At the r2SCAN+SOC level, BaSn2O3 [#12] shows a spin-splitting energy ΔE (VB) of 0.00 meV, a valence-band spin-splitting strength αv of 0.00 eV Å, a spin-orbit-induced spin splitting in the conduction band of 0.00 meV and a CB spin-splitting coefficient α of 0.00 eV Å.